| formula | symmetry | case | functional | remark | result | observed |
|---|---|---|---|---|---|---|
| Co1 Fe1 Te2(1 0 0) | No. 44 | 9.8 Å film | GGA-PBEsol | - | DOS near EF (about ±0.2 eV) 0.857 states/eV per atom; spin polarization P close to the Fermi level -17.38 %; largest local magnetic moment (spin contribution) 1.890 μB | - |
| Na1 S2 Y1(11-20) | No. 166 | 3.9 Å film | GGA-PBE | doubtful: it includes the strain energy of another functional's geometry | surface formation energy 0.64 J m-2 | - |
| ordered Sn0.5Ge0.5O2 | No. 88 | In substitutional on Ge, 25% In | GGA-PBE | doubtful | cell length c 10.90 Å | - |
| Co2 Ge6 Ir1 Mn3 | No. 65 | - | MACE-MPA-0 (machine-learned potential) | doubtful: the cell and its end members may not have kept one structure | MnCoGe2–MnIrGe2 mixing energy (P6/mmm endmembers as reference) -24.17 meV per atom | - |
| α-Ga2O3(0001) | No. 167 | 9.1 Å film | MACE-MPA-0 (machine-learned potential) | - | surface formation energy 0.98 J m-2 | - |
| Cd1 Se1(11-20) | No. 194 | 10.2 Å film | GGA-PBEsol | - | EA 4.97 eV | Cd1 Se1 (P63mc): electron affinity 4.95 eV (approximate value) |
| Ca1 F2 | No. 225 | neutral vacancy on the Ca sublattice, 24-atom cell, Ca-rich | GGA-PBEsol | - | E_f 13.96 eV | - |
| Cd1 Hg1 Se1 Te1(11-20) | No. 160 | 8.9 Å film | GGA-PBE | - | EA 4.20 eV | - |